Task: estimate the transition-state theory on RPBE with r2SCAN+rVV10's prefactor result for a single Mo adatom on Cu(100) with Pd in a quarter of its top layer (remark: not checked against measurements; the added element's arrangement is assumed; the prefactor is assumed, and may be tenfold off).
Answer: atomic exchange rate per path, adatom with surface atom, at 25 °C 380 s⁻¹, atomic exchange rate per path, adatom with surface atom, at 100 °C 37000 s⁻¹, atomic exchange rate per path, adatom with surface atom, at 250 °C 6.7e+06 s⁻¹ and atomic exchange rate per path, adatom with surface atom, at 400 °C 1.2e+08 s⁻¹